Compound, Symmetry, System, Method, Remark, Result
Lu3 Mg1 N1, #221, -, TPSS, -, cell volume per atom 19.1 Å³/atom
C1 O1 Zr2, #123, -, HSE06, -, density of states within about 0.2 eV of the Fermi energy 0.310 states/eV per atom; mean Fermi velocity ⟨v_F⟩ 8.623 10⁵ m/s; Voigt–Reuss–Hill shear modulus 149.2 GPa; modulus of elasticity (Hill average) 370.6 GPa; stiffness matrix element C11 418.3 GPa; stiffness matrix element C12 201.0 GPa
Cu2 Ni3 Y1, #191, -, HSE06, -, cell volume per atom 13.9 Å³/atom
Br4 Ge1 K2, #12, -0.5% biaxial strain in the (001) plane, BEEF-vdW, -, cell volume per atom 34.0 Å³/atom
As5 Ga7 P1 Sb1, #160, -, r2SCAN, without LO-TO splitting, ω_max(Γ) 358 cm^-1
CoPdNi4, P3m1, -1.2% uniaxial strain along [11-20], HSE06, doubtful: the cell isn't fully relaxed, net magnetization 0.98 μB per atom
AlB3P4, R3m, -, PBEsol, -, stiffness matrix element C33 325.9 GPa; stiffness matrix element C44 53.96 GPa; Poisson's ratio (Voigt–Reuss–Hill average) 0.250; calculated Vickers hardness (empirical relation) 11.29 GPa; polycrystalline longitudinal elastic wave velocity v_l 8.902 km s⁻¹; v_t (polycrystal) 5.139 km s⁻¹
ordered SnS1.75Se0.25, #160, at 1.5 GPa, r2SCAN, -, "lowest optical-branch frequency at the BZ center (negative for an imaginary mode) 60.83 cm^-1; lattice thermal conductivity at 300 K, averaged over x, y and z 6.448 W/(m K); phonon thermal conductivity perpendicular to the c-axis at 300 K 6.287 W/(m K); lattice thermal conductivity parallel to c (300 K) 6.769 W/(m K); Tr(κ_L)/3 at 300 K with zero isotopic mass variance 6.560 W/(m K)"
F6 Ni1 V1, #148, on the lattice of NiWF6, r2SCAN, -, largest local magnetic moment (spin contribution) 1.755 Bohr magnetons
N6 Sc5 Y1, #47, -, r2SCAN, -, enthalpy of formation -2.15 eV per atom
Pb3Sn3Se2Te4, C2/m, -3% biaxial strain in the (010) plane, PBEsol, -, "strain-induced change in total energy 16.16 meV/atom; average in-plane normal stress (+ tensile, − compressive) -2.991 GPa"
L12 NbRu3, Pm-3m, -0.8% biaxial strain in the (111) plane, r2SCAN+rVV10, -, cell volume per atom 14.4 Å³/atom